Simulation summary

DFT (LDA) predicts that V₂MoCo₉ (P3̄m1) has a DOS within ~0.4 eV of EF of 0.993 states/eV per atom.

DFT (r2SCAN) predicts that hexagonal InFeO₃ (under 3 GPa) (remark: not the ground state; without LO-TO splitting) has a highest optical phonon frequency at Γ of 658 cm^-1.

r2SCAN+D3(BJ)-ATM+SOC gives BaPdO₃ (P6₃mc) (uniaxial [112̄0] strain of +1.2%) a volume per atom of 15.0 Å3/atom.

WC predicts that Cs₂ZnCl₂Br₂ (I4/mmm) has a heat of formation of -1.75 eV per atom.